- LuFe$_{5}$P$_{3}$ [Pnma]: r²SCAN Lu-site V$_{zz}$ -2.97 ×10²¹ V/m², Lu quadrupolar asymmetry parameter η$_{Q}$ 0.53, magnitude of C$_{Q}$(Lu) 251 MHz, highest NQR transition frequency for Lu 52.1 MHz
- Ti$_{3}$Nb$_{3}$Ge$_{2}$Si [P$\bar{6}$2m]: r²SCAN Ti-site V$_{zz}$ -1.38 ×10²¹ V/m², Ti quadrupolar asymmetry parameter η$_{Q}$ 0.30, magnitude of C$_{Q}$(Ti) 8.27 MHz, highest NQR transition frequency for Ti 1.76 MHz, Nb-site V$_{zz}$ -4.34 ×10²¹ V/m², Nb quadrupolar asymmetry parameter η$_{Q}$ 0.70
- TlMnTeO6 [No. 149]: r²SCAN Tl-site V$_{zz}$ -8.04 ×10²¹ V/m², Tl quadrupolar asymmetry parameter η$_{Q}$ 0.02, Mn-site V$_{zz}$ 1.09 ×10²¹ V/m², Mn quadrupolar asymmetry parameter η$_{Q}$ 0.01, magnitude of C$_{Q}$(Mn) 8.73 MHz, highest NQR transition frequency for Mn 2.62 MHz
- CrMn$_{2}$CuN [P$\bar{4}$m2]: r²SCAN Cr-site V$_{zz}$ -6.71 ×10²¹ V/m², Cr quadrupolar asymmetry parameter η$_{Q}$ 0.00, magnitude of C$_{Q}$(Cr) 24.3 MHz, highest NQR transition frequency for Cr 12.2 MHz, Mn-site V$_{zz}$ -8.36 ×10²¹ V/m², Mn quadrupolar asymmetry parameter η$_{Q}$ 0.08
- CsBeInI$_{4}$ [P2$_{1}$/m]: r²SCAN+rVV10 Cs-site V$_{zz}$ 3.24 ×10²¹ V/m², Cs quadrupolar asymmetry parameter η$_{Q}$ 0.00, magnitude of C$_{Q}$(Cs) 0.268 MHz, highest NQR transition frequency for Cs 0.058 MHz, Be-site V$_{zz}$ 0.041 ×10²¹ V/m², Be quadrupolar asymmetry parameter η$_{Q}$ 0.55
- ZrCuInGa [Pmmm]: r²SCAN Ga-site V$_{zz}$ 10.3 ×10²¹ V/m², Ga quadrupolar asymmetry parameter η$_{Q}$ 0.26, magnitude of C$_{Q}$(Ga) 42.4 MHz, highest NQR transition frequency for Ga 21.4 MHz
- SrAgScTe$_{2}$Se [Cmcm]: r²SCAN+rVV10 Se-site V$_{zz}$ -3.04 ×10²¹ V/m², Se quadrupolar asymmetry parameter η$_{Q}$ 0.39
- Pd$_{14}$CuSn [Amm2]: r²SCAN Cu-site V$_{zz}$ 3.41 ×10²¹ V/m², Cu quadrupolar asymmetry parameter η$_{Q}$ 0.07, magnitude of C$_{Q}$(Cu) 18.1 MHz, highest NQR transition frequency for Cu 9.07 MHz, Sn-site V$_{zz}$ 3.82 ×10²¹ V/m², Sn quadrupolar asymmetry parameter η$_{Q}$ 0.83
- Sr2ZnSbAs [P21/m]: r²SCAN+rVV10 Zn-site V$_{zz}$ 11.3 ×10²¹ V/m², Zn quadrupolar asymmetry parameter η$_{Q}$ 0.50, magnitude of C$_{Q}$(Zn) 33.3 MHz, highest NQR transition frequency for Zn 9.56 MHz, Sb-site V$_{zz}$ 7.73 ×10²¹ V/m², Sb quadrupolar asymmetry parameter η$_{Q}$ 0.69
- SrSiTeO$_{6}$ [P$\bar{3}$1c]: r²SCAN Sr-site V$_{zz}$ -7.21 ×10²¹ V/m², Sr quadrupolar asymmetry parameter η$_{Q}$ 0.00, magnitude of C$_{Q}$(Sr) 53.2 MHz, highest NQR transition frequency for Sr 8.86 MHz, Si-site V$_{zz}$ 0.147 ×10²¹ V/m², Si quadrupolar asymmetry parameter η$_{Q}$ 0.00
- Ba$_{3}$Lu$_{2}$O$_{5}$Se [P4/mmm]: r²SCAN Lu-site V$_{zz}$ 34.7 ×10²¹ V/m², Lu quadrupolar asymmetry parameter η$_{Q}$ 0.00, magnitude of C$_{Q}$(Lu) 2932 MHz, highest NQR transition frequency for Lu 628 MHz, Se-site V$_{zz}$ 7.27 ×10²¹ V/m², Se quadrupolar asymmetry parameter η$_{Q}$ 0.00
- CaLa2Ni9 [R-3m]: r²SCAN Ca-site V$_{zz}$ 3.83 ×10²¹ V/m², Ca quadrupolar asymmetry parameter η$_{Q}$ 0.00, magnitude of C$_{Q}$(Ca) 3.78 MHz, highest NQR transition frequency for Ca 0.810 MHz, La-site V$_{zz}$ -2.82 ×10²¹ V/m², La quadrupolar asymmetry parameter η$_{Q}$ 0.00
- Cu$_{3}$ZnGe [P$\bar{1}$]: r²SCAN Zn-site V$_{zz}$ -3.47 ×10²¹ V/m², Zn quadrupolar asymmetry parameter η$_{Q}$ 0.21, magnitude of C$_{Q}$(Zn) 10.2 MHz, highest NQR transition frequency for Zn 3.05 MHz, Ge-site V$_{zz}$ 5.75 ×10²¹ V/m², Ge quadrupolar asymmetry parameter η$_{Q}$ 0.77
- Nb$_{2}$VTe$_{4}$Se$_{2}$ [P3m1]: r²SCAN+rVV10 V-site V$_{zz}$ -7.62 ×10²¹ V/m², V quadrupolar asymmetry parameter η$_{Q}$ 0.00, magnitude of C$_{Q}$(V) 9.58 MHz, highest NQR transition frequency for V 2.05 MHz
- Sr$_{2}$RhZrO$_{6}$ [Fm$\bar{3}$m]: r²SCAN Sr-site V$_{zz}$ 0.00 ×10²¹ V/m², Rh-site V$_{zz}$ 0.00 ×10²¹ V/m², Zr-site V$_{zz}$ 0.00 ×10²¹ V/m², O-site V$_{zz}$ 6.31 ×10²¹ V/m², O quadrupolar asymmetry parameter η$_{Q}$ 0.00, magnitude of C$_{Q}$(O) 3.91 MHz
- Ti2Mn3Si [P63/mmc]: r²SCAN Ti-site V$_{zz}$ -1.25 ×10²¹ V/m², Ti quadrupolar asymmetry parameter η$_{Q}$ 0.51, magnitude of C$_{Q}$(Ti) 7.44 MHz, highest NQR transition frequency for Ti 1.55 MHz, Mn-site V$_{zz}$ -4.28 ×10²¹ V/m², Mn quadrupolar asymmetry parameter η$_{Q}$ 0.24
- Tb$_{2}$ZrS$_{5}$ [Pnma]: r²SCAN Zr-site V$_{zz}$ -4.44 ×10²¹ V/m², Zr quadrupolar asymmetry parameter η$_{Q}$ 0.97, magnitude of C$_{Q}$(Zr) 18.9 MHz, highest NQR transition frequency for Zr 5.03 MHz
- V$_{2}$NiGa [P4/mmm]: r²SCAN V-site V$_{zz}$ -0.62 ×10²¹ V/m², V quadrupolar asymmetry parameter η$_{Q}$ 0.89, magnitude of C$_{Q}$(V) 0.781 MHz, highest NQR transition frequency for V 0.153 MHz, Ni-site V$_{zz}$ -3.46 ×10²¹ V/m², Ni quadrupolar asymmetry parameter η$_{Q}$ 0.00
- wolframite-type ScTaO$_{4}$: r²SCAN Sc-site V$_{zz}$ 1.94 ×10²¹ V/m², Sc quadrupolar asymmetry parameter η$_{Q}$ 0.66, magnitude of C$_{Q}$(Sc) 10.3 MHz, highest NQR transition frequency for Sc 2.11 MHz, Ta-site V$_{zz}$ 13.7 ×10²¹ V/m², Ta quadrupolar asymmetry parameter η$_{Q}$ 0.52
- La$_{2}$ZnCrO$_{6}$ [P$\bar{1}$]: r²SCAN+U La-site V$_{zz}$ -10.1 ×10²¹ V/m², La quadrupolar asymmetry parameter η$_{Q}$ 0.60, magnitude of C$_{Q}$(La) 50.3 MHz, highest NQR transition frequency for La 10.4 MHz, Zn-site V$_{zz}$ -1.28 ×10²¹ V/m², Zn quadrupolar asymmetry parameter η$_{Q}$ 0.48
- MnRuRh$_{4}$ [P4/mmm]: r²SCAN Mn-site V$_{zz}$ -1.35 ×10²¹ V/m², Mn quadrupolar asymmetry parameter η$_{Q}$ 0.00, magnitude of C$_{Q}$(Mn) 10.7 MHz, highest NQR transition frequency for Mn 3.22 MHz, Ru-site V$_{zz}$ -1.21 ×10²¹ V/m², Ru quadrupolar asymmetry parameter η$_{Q}$ 0.00
- Sr2CaGa4 [Immm]: r²SCAN Sr-site V$_{zz}$ 0.23 ×10²¹ V/m², Sr quadrupolar asymmetry parameter η$_{Q}$ 0.77, magnitude of C$_{Q}$(Sr) 1.67 MHz, highest NQR transition frequency for Sr 0.264 MHz, Ca-site V$_{zz}$ -0.35 ×10²¹ V/m², Ca quadrupolar asymmetry parameter η$_{Q}$ 0.79
- RbBa$_{2}$IO$_{6}$ [R$\bar{3}$]: r²SCAN Rb-site V$_{zz}$ 4.95 ×10²¹ V/m², Rb quadrupolar asymmetry parameter η$_{Q}$ 0.00, magnitude of C$_{Q}$(Rb) 16.0 MHz, highest NQR transition frequency for Rb 7.99 MHz, Ba-site V$_{zz}$ 6.86 ×10²¹ V/m², Ba quadrupolar asymmetry parameter η$_{Q}$ 0.00
- HfRhGe [Pnma]: r²SCAN Ge-site V$_{zz}$ -0.76 ×10²¹ V/m², Ge quadrupolar asymmetry parameter η$_{Q}$ 0.91, magnitude of C$_{Q}$(Ge) 3.59 MHz, highest NQR transition frequency for Ge 0.557 MHz